DFT results

When copper substituting for indium in cubic diindium trioxide (In site with S6 symmetry, neutral charge state, 2 unpaired electrons) is calculated with r2SCAN, the distance of the copper atom from its nominal lattice position is 0.00 Å.